Task: estimate the PBEsol result for La2NiGeO6 [P4/mmm].
Answer: electronic DOS in a window of about ±0.2 eV centered on the Fermi energy 0.129 states/eV per atom and spin polarization around the Fermi energy -29.70 %

Task: estimate the PBEsol result for rutile HfO$_{2}$ (-3% uniaxial strain along [100]).
Answer: frequency of the lowest Γ-point optical mode (negative values denote imaginary frequencies) 96.06 cm⁻¹, mean clamped-ion dielectric constant 4.739 and static refractive index n(0) averaged over directions 2.177
Experiment gives unstrained HfO2 (phase not stated) an electronic permittivity of 4 (refractive index squared) and a refractive index of 2.122 (at 589 nm).

Q: What does SevenNet-l3i5 (machine-learned potential) give for Mn$_{2}$V$_{2}$GeSi [P4mm] (remark: not the ground state)?
A: The C$_{11}$ is 86.19 GPa, the C$_{12}$ is 115.8 GPa, the C$_{13}$ is 94.80 GPa, the C$_{33}$ is 404.1 GPa and the C$_{44}$ is 64.02 GPa.

Q: What does PBE+D3(BJ) give for InGa$_{3}$Te$_{2}$Se$_{2}$ [P3m1]?
A: The frequency of the lowest Γ-point optical mode (negative values denote imaginary frequencies) is 18.08 cm⁻¹.

Task: estimate the LDA result for SnMoO$_{5}$ [P2$_{1}$/m] (remark: doubtful).
Answer: m$_{h}$* (harmonic average over directions) 3.155 m₀

Q: What does MACE-MPA-0 (machine-learned potential) give for Ga$_{2}$Al$_{2}$N$_{3}$P [Cm] (+1.2% uniaxial strain along [010])?
A: The average volume per atom is 13.5 A^3/atom.

Task: estimate the PBE result for Ga$_{2}$Al$_{2}$P$_{3}$As [R3m].
Answer: C$_{33}$ 155.1 GPa and C$_{44}$ 41.23 GPa

Task: estimate the LDA result for Ni$_{4}$GeSi$_{3}$ [R3].
Answer: lattice parameter a 6.319 Å, c-axis lattice parameter 7.838 Å, crystal density 7.198 g/cm3, mean NN distance 2.345 Å, shortest center-to-vertex distance in the Si coordination polyhedron 2.328 Å and distance from Si to its farthest first-shell neighbor 2.803 Å

Task: estimate the PET-OMAD-S (machine-learned potential) result for wurtzite HgTe [P63mc].
Answer: bulk modulus 38 GPa
As measured, HgTe (zincblende, F-43m) has a bulk modulus of 43 GPa.

Task: estimate the SevenNet-0 (machine-learned potential) result for PbSi$_{2}$N$_{4}$ [I$\bar{4}$2d].
Answer: C$_{44}$ 85.59 GPa, ν$_{VRH}$ 0.334, longitudinal wave velocity of the polycrystalline aggregate 6.043 km s⁻¹, polycrystalline transverse sound velocity 3.017 km s⁻¹ and θ$_{D}$^el 437.6 K

Task: estimate the GFN1-xTB (tight binding) result for B$_{6}$N$_{5}$As [R32].
Answer: electron effective mass m* 0.85 m₀

Q: What does LDA give for Al$_{2}$AsSb [R3m] (+1.5% biaxial strain in the (0001) plane)?
A: The direction-averaged in-plane stress σ$_{ip}$ (positive for tension) is 1.919 GPa.